compound, space group, case, method, remark, result
SrAgGe3, I4mm, -, MS-B86bl, -, density of states within about 0.2 eV of the Fermi energy 0.269 states/eV per atom
CaLa4Zn5, P4/mmm, "(110) surface, 10.4 Å film", r2SCAN+SOC, doubtful: it includes the strain energy of another functional's geometry, surface formation energy 0.80 J/m^2
Co4Pt5Zn, P4/mmm, "(110) face, 3.8-Å-thick slab", HSE06, "doubtful: the cells may be in different spin or electronic states, so their differences needn't come from the stated change", net magnetization 1.09 μB per atom
La4Pd2Ag5, P2/m, "(100) face, 14.8-Å-thick slab", r²SCAN, -, surface formation energy 0.88 J/m^2
ScBiSb2Se6, -, "neutral antimony vacancy (V_Sb) (6-fold site) in a sheet, supercell of 20 atoms", PBEsol, doubtful, workfunction 5.81 eV
SrPdAuAs2, -, "film with its surfaces parallel to the (100) planes, thickness ≈ 9 Å, indices referred to the ordered cell, Cd substituted for the outermost Au", SCAN+rVV10, -, computed band gap 0.00 eV
Nb5W2, I4/mmm, -, HSE06, -, computed band gap 0.00 eV
Pd4Au5, -, "(100) film, about 8 Å thick ({110} on the underlying cubic axes)", MGGAC, -, workfunction 4.90 eV
zircon-type EuCrO4, -, "(110) face, 7.7-Å-thick slab", r²SCAN, -, maximum spin magnetic moment on a single atom 6.481 Bohr magnetons
Cs2SnBr2Cl4, I4/mmm, "I substituting for Br, 1 in 8", evGW0@r2SCAN, -, computed electronic gap between occupied and empty levels 4.676 eV
La3In3Ga, P-1, -, PBEsol, -, density of states within about 0.4 eV of the Fermi energy 0.902 states/eV per atom
MgNbIrNi, F-43m, "Ru substituting for Ir, 1 in 8", AM05, doubtful: it includes the strain energy of another functional's geometry, energy of substitution 0.71 eV
MoNiCu2, P4mm, "(110) face, 5.5-Å-thick slab", LDA, doubtful, density of states within about 0.2 eV of the Fermi energy 0.993 states/eV per atom
Sc5Rh6Ga, Immm, "(001) face, 6.7-Å-thick slab", r²SCAN, -, computed band gap 0.00 eV
Ca3MgPd8, R3m, "calcium-site titanium (Ti_Ca) (next to 3 Ca, 1 Mg and 12 Pd), substitution level 1/12", r²SCAN, -, energy of substitution 1.56 eV
Ba6Au3Sb2As, Immm, -, MGGAC, doubtful, conduction-band effective mass 0.21 m0